1. WGeSi (I4mm, tetragonal), uniaxial strain ∥ [110]: -2.4%: PET-OMat-S (machine-learned potential) ΔE vs. the undeformed cell 10.66 meV/atom, uniaxial tensile stress (negative in compression) -10.05 GPa
2. Hf₃CN₂ (P3̄m1, trigonal), -0.8% biaxial strain parallel to (0001): GGA-PBEsol calculated band-gap energy 0.00 eV
3. Ta3W2C5 (I4/mmm), at 4 GPa: GGA-PBE cell length a 3.125 Å, cell length c 22.15 Å, density 14.90 g/cm^3, mean distance to the closest neighbouring atom 2.200 Å, shortest Ta–X distance (X in the first shell) 2.188 Å, distance from Ta to its farthest first-shell neighbor 2.250 Å
4. ordered Si₀.₅Sn₀.₅ (P6̄m2, hexagonal): WC electronic DOS in a window of about ±0.2 eV centered on the Fermi energy 0.290 states/eV per atom
5. YGaAlN3 (I4mm): GGA-PBEsol cell volume per atom 11.1 Å³ per atom
6. chalcopyrite CuGaSe2 (I-42d), +1.6% biaxial strain in the (001) plane: r²SCAN calculated smallest valence-to-conduction band gap at the same k-point 0.448 eV [experiment: unstrained CuGaSe2 (chalcopyrite, I-42d): band gap = 1.67 eV (direct)]
7. SbVS₄ (P6̄m2, hexagonal), ferromagnetic order: vdW-DF-cx (remark: doubtful: it includes the strain energy of another functional's geometry) formation enthalpy -0.45 eV per atom
8. ordered Hf₀.₅Zr₀.₅C (P4/nmm, tetragonal): GGA-PBEsol formation enthalpy -0.98 eV per atom